DFT results

Task: estimate the r²SCAN+rVV10 result for tetragonal Ca2H2Te (I4/mmm, No. 139).
Answer: theoretical density 3.73 g/cm^3 and E_coh 3.50 eV per atom